With SCAN+rVV10, we obtain for tetragonal SrCaW2O8 (space group I-4, tetragonal) a mixing energy relative to SrWO4 and CaWO4 in the I41/a structure of 8.325 meV/atom.